crystal & system & functional & remark & result \\
\hline
fluorinated wurtzite ZnO(10-10), with 11.9 F per nm² & C atom (in C3H9Si; bonded to 3 H and Si; one of 3 alike) of reacted SiMe3Cl (split into C3H9Si (on F) and Cl (on Zn)), coverage 0.75 per nm² & r2SCAN ΔSCF on r2SCAN+rVV10 geometries & not checked against measurements; the surface is metastable, as it has a lower form; other products may be lower & ΔE$_{B}$(C 1s) relative to C bound to one Si and 3 H in gaseous (CH3)3SiCl -0.17 eV; initial-state part of the C 1s shift relative to C bonded to 3 H and Si in gaseous SiMe3Cl 0.63 eV; final-state contribution to the C 1s core-level shift vs. C bonded to 3 H and Si in gas-phase SiMe3Cl -0.80 eV \\
single Sn atom adsorbed on the pristine β-Si$_{3}$N$_{4}$(0001) surface & - & r2SCAN+rVV10 & the surface is metastable, as it has a lower form & shortest interatomic distance to N at the equilibrium adsorption site (lowest in energy) 2.42 Å; perpendicular height over the clean surface's highest atom, in the most favorable site 1.20 Å; Bader charge at the most stable site 0.84 e; size of the adatom's Hirshfeld spin moment at its lowest-energy binding site 0.00 μB \\